DFT results

r2SCAN meta-GGA predicts that orthorhombic WMo₅ in Cmmm has a mean net atomic charge of W from Bader analysis of -0.14 e and a mean net atomic charge of Mo from Bader analysis of 0.03 e. r2SCAN+rVV10 predicts that Ce2SnAt2 in R-3m has a mean net atomic charge of Ce from Bader analysis of 1.54 e, a mean net atomic charge of Sn from Bader analysis of -1.78 e and a mean net atomic charge of At from Bader analysis of -0.65 e. r2SCAN+rVV10 predicts that trigonal CsBaAcCl₆ in P3̄1c has a mean net atomic charge of Cs from Bader analysis of 0.89 e, a mean net atomic charge of Ba from Bader analysis of 1.62 e, a mean net atomic charge of Ac from Bader analysis of 2.26 e and a mean net atomic charge of Cl from Bader analysis of -0.80 e. r2SCAN meta-GGA gives orthorhombic Ag₂ZnGa in Imm2 a mean net atomic charge of Ag from Bader analysis of -0.19 e, a mean net atomic charge of Zn from Bader analysis of 0.23 e and a mean net atomic charge of Ga from Bader analysis of 0.15 e. r2SCAN+rVV10 predicts that orthorhombic ReSe₂Cl₁₂ in Fdd2 has a mean net atomic charge of Re from Bader analysis of 1.83 e, a mean net atomic charge of Se from Bader analysis of 1.32 e and a mean net atomic charge of Cl from Bader analysis of -0.37 e. r2SCAN meta-GGA predicts that orthorhombic CrRh₄Pt in Pmmm has a mean net atomic charge of Cr from Bader analysis of 0.93 e, a mean net atomic charge of Rh from Bader analysis of -0.16 e and a mean net atomic charge of Pt from Bader analysis of -0.29 e. r2SCAN meta-GGA gives monoclinic Al₄(PO₄)₃(OH)₃ in C2/c a mean net atomic charge of Al from Bader analysis of 2.62 e, a mean net atomic charge of H from Bader analysis of 0.62 e, a mean net atomic charge of P from Bader analysis of 3.94 e and a mean net atomic charge of O from Bader analysis of -1.61 e. r2SCAN+rVV10 predicts that orthorhombic Ga₂Se₃ in Imm2 has a mean net atomic charge of Ga from Bader analysis of 1.06 e and a mean net atomic charge of Se from Bader analysis of -0.71 e. r2SCAN+U+rVV10 gives monoclinic CeFeCl₆ in C2/m a mean net atomic charge of Ce from Bader analysis of 2.21 e, a mean net atomic charge of Fe from Bader analysis of 1.40 e and a mean net atomic charge of Cl from Bader analysis of -0.60 e. r2SCAN+rVV10 predicts that CsLiPbSe2 in C2/m has a mean net atomic charge of Cs from Bader analysis of 0.78 e, a mean net atomic charge of Li from Bader analysis of 0.88 e, a mean net atomic charge of Pb from Bader analysis of 0.77 e and a mean net atomic charge of Se from Bader analysis of -1.21 e. r2SCAN+rVV10 predicts that triclinic C₆H₁₂CaO₁₄P₂ in P1̄ has a mean net atomic charge of Ca from Bader analysis of 1.68 e, a mean net atomic charge of H from Bader analysis of 0.47 e, a mean net atomic charge of C from Bader analysis of 0.73 e, a mean net atomic charge of P from Bader analysis of 3.87 e and a mean net atomic charge of O from Bader analysis of -1.39 e. r2SCAN meta-GGA predicts that triclinic RbAg₂TiF₈ in P1̄ has a mean net atomic charge of Rb from Bader analysis of 0.92 e, a mean net atomic charge of Ag from Bader analysis of 1.05 e, a mean net atomic charge of Ti from Bader analysis of 2.54 e and a mean net atomic charge of F from Bader analysis of -0.69 e. r2SCAN meta-GGA gives tetragonal Sr₂PdPt₃Sn₄ in P4̄m2 a mean net atomic charge of Sr from Bader analysis of 1.44 e, a mean net atomic charge of Pd from Bader analysis of -0.69 e, a mean net atomic charge of Pt from Bader analysis of -1.35 e and a mean net atomic charge of Sn from Bader analysis of 0.47 e. r2SCAN meta-GGA gives tetragonal SrZrPd₆ in P4/mmm a mean net atomic charge of Sr from Bader analysis of 1.27 e, a mean net atomic charge of Zr from Bader analysis of 1.83 e and a mean net atomic charge of Pd from Bader analysis of -0.52 e. r2SCAN+rVV10 predicts that rhombohedral BiAuSeS in R3m has a mean net atomic charge of Bi from Bader analysis of 1.30 e, a mean net atomic charge of Au from Bader analysis of 0.11 e, a mean net atomic charge of Se from Bader analysis of -0.64 e and a mean net atomic charge of S from Bader analysis of -0.77 e. r2SCAN meta-GGA predicts that NaCe3GeS7 in P63 has a mean net atomic charge of Na from Bader analysis of 0.82 e, a mean net atomic charge of Ce from Bader analysis of 1.92 e, a mean net atomic charge of Ge from Bader analysis of 1.44 e and a mean net atomic charge of S from Bader analysis of -1.15 e. r2SCAN+rVV10 gives K2CaUTe4 in P2/m a mean net atomic charge of K from Bader analysis of 0.79 e, a mean net atomic charge of Ca from Bader analysis of 1.47 e, a mean net atomic charge of U from Bader analysis of 1.82 e and a mean net atomic charge of Te from Bader analysis of -1.22 e. r2SCAN meta-GGA predicts that tetragonal HfTaMo in I4mm has a mean net atomic charge of Hf from Bader analysis of 0.98 e, a mean net atomic charge of Ta from Bader analysis of -0.04 e and a mean net atomic charge of Mo from Bader analysis of -0.93 e. r2SCAN+rVV10 predicts that triclinic CH₆Cl₃PZn in P1 has a mean net atomic charge of Zn from Bader analysis of 1.16 e, a mean net atomic charge of C from Bader analysis of -0.78 e, a mean net atomic charge of P from Bader analysis of 2.70 e, a mean net atomic charge of H from Bader analysis of -0.18 e and a mean net atomic charge of Cl from Bader analysis of -0.66 e. r2SCAN meta-GGA gives monoclinic Na₃Sc₂(PO₄)₃ in Cc a mean net atomic charge of Na from Bader analysis of 0.90 e, a mean net atomic charge of Sc from Bader analysis of 2.22 e, a mean net atomic charge of P from Bader analysis of 3.89 e and a mean net atomic charge of O from Bader analysis of -1.57 e. r2SCAN+rVV10 predicts that trigonal CaHfBr₆ in P3̄1m has a mean net atomic charge of Ca from Bader analysis of 1.56 e, a mean net atomic charge of Hf from Bader analysis of 2.32 e and a mean net atomic charge of Br from Bader analysis of -0.65 e. r2SCAN+U predicts that CdV3O7 in Pnma has a mean net atomic charge of Cd from Bader analysis of 1.44 e, a mean net atomic charge of V from Bader analysis of 2.11 e and a mean net atomic charge of O from Bader analysis of -1.11 e. r2SCAN+rVV10 gives monoclinic C₂H₁₀F₁₀N₂Np₂ in C2/c a mean net atomic charge of N from Bader analysis of -1.16 e, a mean net atomic charge of H from Bader analysis of 0.35 e, a mean net atomic charge of Np from Bader analysis of 2.85 e, a mean net atomic charge of C from Bader analysis of 0.30 e and a mean net atomic charge of F from Bader analysis of -0.75 e. r2SCAN meta-GGA predicts that monoclinic Hf₄Zr₃N₈ in C2/m has a mean net atomic charge of Hf from Bader analysis of 2.21 e, a mean net atomic charge of Zr from Bader analysis of 2.10 e and a mean net atomic charge of N from Bader analysis of -1.89 e.